[LDA] AlScZn2 [P4/mmm]: DOS near EF (about ±0.2 eV) = 0.594 states/eV per atom, average Fermi velocity = 5.448 10⁵ m/s